DFT results

Crystal, Case, Method, Remark, Hf Bader charge [e], Summed ligand Bader charge [e], Outward relaxation of the Hf atom [Å], Minimum Hf-surface bond length [Å], Remaining back-bond count of the Hf atom to the surface
amorphous HfO2 with 6.7 F per nm², "top Hf atom (originally bonded to 5 F and 1 O) carrying 1 NH3, 1.19 nm² cell", r2SCAN+rVV10, "a state may be metastable; one patch of a glass that a learned potential made; the surface is metastable, as it has a lower form", 2.77, 0.14, -0.76, 1.99, 7